First-principles data

crystal; space group; system; method; μ(Zr) in the lowest-energy state [Bohr magnetons]; relaxation volume in the lowest-energy state [Å3]; shortest Zr–C interatomic distance in the most stable configuration [Å]; shortest Zr–Al interatomic distance in the most stable configuration [Å]
Ta2AlC (tantalum aluminum carbide); P63/mmc; vacancy-assisted Zr migration, starting from Zr on Al's site and a vacancy of Al, whose lowest pair has Zr moved to Ta's site; r²SCAN; 0; 7.3; 2.26; 2.82